{"compound": "Pt2SSeTe2", "space_group": "Pm", "method": "PBE+D3(BJ)", "electronic density of states near the Fermi level (within about 0.4 eV) [states/eV per atom]": 0.302, "GH [GPa]": 43.37, "E_VRH [GPa]": 109.3, "polycrystalline Poisson's ratio ν (Hill average)": 0.260}